Calculated properties

compound, case, theory, result
F at a subsurface interstitial site of the Co/Si-terminated CoSi(100) surface, "1.3 F atoms/nm², lowest-energy site 2.15–4.3 Å below the surface", rev-vdW-DF2, height h of F above the top atoms of the bare surface -2.69 Å; F–Si NN distance 1.76 Å; F–Co NN distance 1.93 Å; Bader effective charge of F -0.90 e
bare bixbyite In2O3(111), "etch step Cl2(g) → Cl (on 1 In and 1 O) + Cl (on 2 In), with the surface's In-O parted (Cl2 breaking its Cl-Cl bond), 1.78 nm² cell", r²SCAN+rVV10, TS bond distance of the Cl–Cl bond cleaved in the reaction 2.35 Å